formula  space group  functional  elastic-constant Debye temperature T_D [K]
As2In4NP  Pmm2  GFN1-xTB (tight binding)  162.1
Na2Sc2Ti3SnO12  R3  MACE-MPA-0 (machine-learned potential)  557.3
Ca2O6PbSn  P21/c  DFT-PBEsol  451.2
AuNiPt4  P4/mmm  DFT-PBEsol  255.3
MgSe2Sr  R-3m  DFT-PBEsol  293.9
La2ZnGa2  C2/m  DFT-PBEsol  238.5
AsBiIn4PSb  Pm  DFT-r2SCAN  209.3
Al2SSeTe  Cc  SevenNet-0 (machine-learned potential)  214.4